DFT results

According to HSE06, M-type yttrium tantalate has a d_min(O–first shell) of 1.858 Å and a longest O–neighbour distance in the first coordination sphere of 1.942 Å. According to r2SCAN+D3(BJ), monoclinic sulfur trioxide (SO₃) [No. 14] has a d_min(O–first shell) of 1.407 Å and a longest O–neighbour distance in the first coordination sphere of 1.631 Å. According to r²SCAN, CaWO4 [P2/c] has a d_min(O–first shell) of 1.778 Å and a longest O–neighbour distance in the first coordination sphere of 2.384 Å. According to r²SCAN, monoclinic sodium ozonide (NaO₃) [No. 4] has a d_min(O–first shell) of 1.340 Å and a longest O–neighbour distance in the first coordination sphere of 1.351 Å. According to GGA-PBEsol, rhombohedral CsNdO₂ [No. 166] (at p = 4 GPa) (remark: doubtful) has a d_min(O–first shell) of 2.349 Å, a longest O–neighbour distance in the first coordination sphere of 2.349 Å and a volume change of -4.614 %. According to HSE06, high-pressure clinoenstatite (magnesium metasilicate) [No. 15] has a d_min(O–first shell) of 1.587 Å and a longest O–neighbour distance in the first coordination sphere of 1.673 Å. According to r²SCAN, orthorhombic bismuth tungstate (Bi₂WO₆) [No. 41] (-1.5% axial strain in the [010] direction) (remark: doubtful: two programs disagree under PBEsol) has a d_min(O–first shell) of 1.793 Å. At the GGA-PBEsol level, monoclinic Cu₂CoCrO₄ [No. 12] shows a d_min(O–first shell) of 1.828 Å and a longest O–neighbour distance in the first coordination sphere of 1.966 Å. At the GGA-PBEsol level, monoclinic Ba₂Er₂O₅ [No. 12] shows a d_min(O–first shell) of 2.180 Å and a longest O–neighbour distance in the first coordination sphere of 3.100 Å. According to r²SCAN, tetragonal AgCuAsO₄ [No. 82] (under +4.5% shear between [100] and [001]) (remark: doubtful: two programs disagree under PBEsol) has a d_min(O–first shell) of 1.698 Å.